crystal; symmetry; case; method; remark; result
tetragonal Y2LuAlO; P4/mmm, no. 123; -; DFT (PBEsol); -; "D(E) averaged from about 0.4 eV below to about 0.4 eV above E_F 0.553 states/eV per atom; highest phonon frequency at q = 0 for the cell used in the calculation 435.1 cm^-1"
tetragonal VFe2ScN; P4/mmm, no. 123; -; hybrid DFT (HSE06); -; "D(E) averaged from about 0.4 eV below to about 0.4 eV above E_F 0.377 states/eV per atom; spin polarization near E_F -26.38 %; largest single-site spin moment (m_max) 2.748 Bohr magnetons"
monoclinic Mg2Pd3Sb; C2/m, no. 12; -; r2SCAN+SOC; -; D(E) averaged from about 0.4 eV below to about 0.4 eV above E_F 0.330 states/eV per atom
trigonal ordered TaSnS3.5Se0.5; P3m1, no. 156; -; LDA (VWN); -; D(E) averaged from about 0.4 eV below to about 0.4 eV above E_F 0.321 states/eV per atom
trigonal Cd3Be3S5Te; P3m1, no. 156; -; PBEsol+D3; -; D(E) averaged from about 0.4 eV below to about 0.4 eV above E_F 0.064 states/eV per atom
orthorhombic ordered LaCo2Sb0.5As1.5; Amm2, no. 38; -; DFT (r2SCAN); -; "D(E) averaged from about 0.4 eV below to about 0.4 eV above E_F 0.501 states/eV per atom; spin polarization near E_F -6.90 %; highest phonon frequency at q = 0 for the cell used in the calculation 265.6 cm^-1; largest single-site spin moment (m_max) 1.042 Bohr magnetons; energy relative to the composition-weighted average of LaCo2As2 and LaCo2Sb2 in their I4/mmm forms 13.27 meV/atom"
monoclinic ordered Hf0.5Ti2.5MoGa2; C2/m, no. 12; biaxial ε_∥ = +1.6%, (001) plane; DFT (r2SCAN); -; "D(E) averaged from about 0.4 eV below to about 0.4 eV above E_F 0.546 states/eV per atom; E_strain 6.797 meV/atom; average in-plane normal stress (+ tensile, − compressive) 4.129 GPa"
rhombohedral ordered In0.5Ga0.5As; R-3m, no. 166; -; DFT (PBEsol); -; "D(E) averaged from about 0.4 eV below to about 0.4 eV above E_F 0.088 states/eV per atom; highest phonon frequency at q = 0 for the cell used in the calculation 256.6 cm^-1"
tetragonal ZrGa2Al3; P-4m2, no. 115; -; hybrid DFT (HSE06); -; "D(E) averaged from about 0.4 eV below to about 0.4 eV above E_F 0.306 states/eV per atom; highest phonon frequency at q = 0 for the cell used in the calculation 329.2 cm^-1"
tetragonal ZrScFePd; I4/mmm, no. 139; -; r2SCAN+SOC; -; "D(E) averaged from about 0.4 eV below to about 0.4 eV above E_F 0.679 states/eV per atom; largest single-site spin moment (m_max) 1.753 Bohr magnetons; largest magnitude of the atomic orbital moment μ_L 0.027 Bohr magnetons"
RuRhAu2; F222; -; OFR2; -; "D(E) averaged from about 0.4 eV below to about 0.4 eV above E_F 1.319 states/eV per atom; energy relative to the composition-weighted average of RhAu and RuAu in their I41/amd forms 27.03 meV/atom"
triclinic V2Au; P-1, no. 2; -; DFT (r2SCAN); -; D(E) averaged from about 0.4 eV below to about 0.4 eV above E_F 0.972 states/eV per atom
trigonal Mn2NiPt9; P-3m1, no. 164; -; hybrid DFT (HSE06); -; "D(E) averaged from about 0.4 eV below to about 0.4 eV above E_F 0.585 states/eV per atom; spin polarization near E_F -6.29 %; largest single-site spin moment (m_max) 4.353 Bohr magnetons"
TaTi5C3N3; P4mm; -; DFT-LDA; -; D(E) averaged from about 0.4 eV below to about 0.4 eV above E_F 0.323 states/eV per atom
tetragonal NiPtAu8; P4/m, no. 83; -; WC; doubtful: the average over energy may be far from the value at the Fermi level itself, and can even change the other way; D(E) averaged from about 0.4 eV below to about 0.4 eV above E_F 0.620 states/eV per atom
ZrPtNiZn; Imm2; -; r2SCAN+rVV10; -; D(E) averaged from about 0.4 eV below to about 0.4 eV above E_F 0.616 states/eV per atom
orthorhombic VAu4; Fmmm, no. 69; -; BEEF-vdW; -; D(E) averaged from about 0.4 eV below to about 0.4 eV above E_F 0.735 states/eV per atom
monoclinic Au2Ag8InSb; C2/m, no. 12; under 5 GPa; DFT (PBEsol); doubtful; D(E) averaged from about 0.4 eV below to about 0.4 eV above E_F 0.239 states/eV per atom
orthorhombic ordered Hf0.5Ti0.5RuO4; Cmm2, no. 35; at the lattice parameters of HfZr2TiO8; DFT-LDA; -; D(E) averaged from about 0.4 eV below to about 0.4 eV above E_F 0.536 states/eV per atom
TaTi2Si3C6; P3m1; -; LDA (VWN); doubtful: the average over energy may be far from the value at the Fermi level itself, and can even change the other way; D(E) averaged from about 0.4 eV below to about 0.4 eV above E_F 0.266 states/eV per atom
orthorhombic CuPSe; Pnma, no. 62; at the lattice parameters of CuPS; OFR2; -; D(E) averaged from about 0.4 eV below to about 0.4 eV above E_F 0.181 states/eV per atom
monoclinic InBiS2; C2/m, no. 12; under 4 GPa; optB88-vdW; -; D(E) averaged from about 0.4 eV below to about 0.4 eV above E_F 0.128 states/eV per atom
Al2In2PAs3; C2/m; -; AM05; -; D(E) averaged from about 0.4 eV below to about 0.4 eV above E_F 0.430 states/eV per atom
monoclinic Mg2Sn3PbAs4; Pm, no. 6; -; AM05; -; D(E) averaged from about 0.4 eV below to about 0.4 eV above E_F 0.279 states/eV per atom